Computed values

r²SCAN+rVV10 predicts that trigonal In4 S3 Sb2 (P-3m1) has a D(E) averaged from about 0.2 eV below to about 0.2 eV above EF of 0.337 states/eV per atom.

TASK gives Mo2AlSb3 (P-4m2) (on the lattice of Nb2AlSb3) a D(E) averaged from about 0.2 eV below to about 0.2 eV above EF of 0.738 states/eV per atom.

PBEsol predicts that CaZn2Si2 (I4/mmm) has a D(E) averaged from about 0.2 eV below to about 0.2 eV above EF of 0.210 states/eV per atom.

vdW-DF3-opt2 predicts that hexagonal Ge2 W1 Zr1 (P-6m2) (remark: doubtful) has a D(E) averaged from about 0.2 eV below to about 0.2 eV above EF of 0.566 states/eV per atom.

LDA gives tetragonal Co1 Ru1 Y4 (I422) a D(E) averaged from about 0.2 eV below to about 0.2 eV above EF of 1.194 states/eV per atom.

LDA predicts that La2GaSi2Ge (P-6m2) (on the lattice of La2GaAl2Ge) has a D(E) averaged from about 0.2 eV below to about 0.2 eV above EF of 0.647 states/eV per atom.

v2-sregTM predicts that V2AlZn5 (C222) has a D(E) averaged from about 0.2 eV below to about 0.2 eV above EF of 0.460 states/eV per atom, a spin polarization near the Fermi level of -71.19 % and a maximum local spin moment of 1.981 μB.

TPSS gives trigonal Pd1 Pt3 Y2 Zn2 (P3m1) a D(E) averaged from about 0.2 eV below to about 0.2 eV above EF of 0.394 states/eV per atom.

HSE06 gives orthorhombic Au1 Cu1 Mg1 Pd1 (Pmmm) a D(E) averaged from about 0.2 eV below to about 0.2 eV above EF of 0.208 states/eV per atom, a Fermi velocity averaged over the Fermi surface of 8.889 10⁵ m/s, a GH of 53.29 GPa, a Young's modulus E in the Hill approximation of 139.3 GPa, a polycrystalline Poisson's ratio ν (Hill average) of 0.307 and a longitudinal wave speed cL in a polycrystal of 4.224 km s⁻¹.

HSE06 gives monoclinic Bi2 Ni1 (C2/m) a D(E) averaged from about 0.2 eV below to about 0.2 eV above EF of 0.369 states/eV per atom.

PBEsol predicts that trigonal Al2 Ge2 Y1 (P-3m1) has a D(E) averaged from about 0.2 eV below to about 0.2 eV above EF of 0.311 states/eV per atom, a Drude plasma energy ħω_p averaged over directions of 4.743 eV, an in-plane Drude plasma frequency of 5.651 eV, a (ρλ)_avg over directions of 17.77 10⁻¹⁶ Ω m² and a basal-plane ρλ of 12.77 10⁻¹⁶ Ω m².

PBEsol predicts that cubic Co1 Ru7 (Fm-3m) has a D(E) averaged from about 0.2 eV below to about 0.2 eV above EF of 0.987 states/eV per atom, a GH of 213.9 GPa, a Young's modulus E in the Hill approximation of 528.7 GPa, an elastic stiffness constant C11 of 538.1 GPa, an elastic stiffness constant C12 of 230.9 GPa and an elastic stiffness constant C44 of 267.1 GPa.

PBEsol predicts that rhombohedral Ga1 In3 P1 Sb3 (R3m) has a D(E) averaged from about 0.2 eV below to about 0.2 eV above EF of 0.046 states/eV per atom, a GH of 23.82 GPa, a Young's modulus E in the Hill approximation of 61.45 GPa, an elastic stiffness constant C11 of 83.41 GPa, an elastic stiffness constant C12 of 32.80 GPa and an elastic stiffness constant C13 of 28.28 GPa.

PBEsol gives orthorhombic Pd2 Pt2 Zn1 (Immm) a D(E) averaged from about 0.2 eV below to about 0.2 eV above EF of 1.045 states/eV per atom, a GH of 61.92 GPa, a Young's modulus E in the Hill approximation of 169.8 GPa, a polycrystalline Poisson's ratio ν (Hill average) of 0.371, a longitudinal wave speed cL in a polycrystal of 4.438 km s⁻¹ and an aggregate shear-wave velocity VS of 2.009 km s⁻¹.

PBEsol predicts that SrAu2Cd (R-3m) (on the lattice of SrAu2In) has a D(E) averaged from about 0.2 eV below to about 0.2 eV above EF of 0.393 states/eV per atom, a Fermi velocity averaged over the Fermi surface of 8.553 10⁵ m/s, a Drude plasma energy ħω_p averaged over directions of 5.938 eV, an in-plane Drude plasma frequency of 6.764 eV, a (ρλ)_avg over directions of 13.88 10⁻¹⁶ Ω m² and a basal-plane ρλ of 11.08 10⁻¹⁶ Ω m².

PBEsol predicts that tetragonal Fe7 Ga1 (I4/mmm) (+3% biaxial strain in the (110) plane, other dimensions held) has a D(E) averaged from about 0.2 eV below to about 0.2 eV above EF of 0.783 states/eV per atom, a spin polarization near the Fermi level of -12.84 %, a maximum local spin moment of 2.422 μB, a strain energy Es of 20.92 meV atom⁻¹ and an average in-plane stress (tensile positive) of 10.05 GPa.

MS0 predicts that hexagonal Al1 Cu2 La1 (P63/mmc) has a D(E) averaged from about 0.2 eV below to about 0.2 eV above EF of 0.846 states/eV per atom.

r²SCAN+D3(BJ) predicts that trigonal Pt1 Se2 Te2 Zr1 (P3m1) has a D(E) averaged from about 0.2 eV below to about 0.2 eV above EF of 0.171 states/eV per atom.

HSE06 predicts that tetragonal Cu1 In5 Y1 (P4/mmm) has a D(E) averaged from about 0.2 eV below to about 0.2 eV above EF of 0.328 states/eV per atom, a GH of 21.86 GPa, a Young's modulus E in the Hill approximation of 58.49 GPa, an elastic stiffness constant C11 of 99.18 GPa, an elastic stiffness constant C12 of 31.53 GPa and an elastic stiffness constant C13 of 48.89 GPa.

PBEsol predicts that tetragonal Fe1 In1 Rh2 (P4/mmm) (-1.5% uniaxial strain along [100]) has a D(E) averaged from about 0.2 eV below to about 0.2 eV above EF of 0.848 states/eV per atom, a Fermi velocity averaged over the Fermi surface of 2.290 10⁵ m/s, a spin polarization near the Fermi level of -70.18 %, a maximum local spin moment of 3.232 μB, a strain energy Es of 0.264 meV atom⁻¹ and a uniaxial stress (+ tensile, − compressive) of -0.338 GPa.

r2SCAN gives tetragonal Al1 Ba1 Cu2 S4 (I-42m) a D(E) averaged from about 0.2 eV below to about 0.2 eV above EF of 0.486 states/eV per atom.

r²SCAN+SOC predicts that Cu3Zn2Sb (P-3m1) has a D(E) averaged from about 0.2 eV below to about 0.2 eV above EF of 0.303 states/eV per atom.

r2SCAN predicts that WNb2Mo3 (Amm2) has a D(E) averaged from about 0.2 eV below to about 0.2 eV above EF of 0.482 states/eV per atom, a Drude plasma energy ħω_p averaged over directions of 7.532 eV and a (ρλ)_avg over directions of 7.830 10⁻¹⁶ Ω m².

r2SCAN predicts that HfMo3C2N2 (P3m1) has a D(E) averaged from about 0.2 eV below to about 0.2 eV above EF of 0.347 states/eV per atom.